Formula & Symmetry & Method & Volume [Å³ per atom] \\
\hline
Bi$_{2}$NiLa & P4/nmm, #129 & rMS-RPBEl & 26.0 \\
WBiN$_{3}$ & R3c, #161 & r²SCAN & 13.2 \\
Zn3GeO4 & P1 & GGA-PBEsol & 14.0 \\
SnCr$_{3}$N & Pm-3m, #221 & r²SCAN & 13.9 \\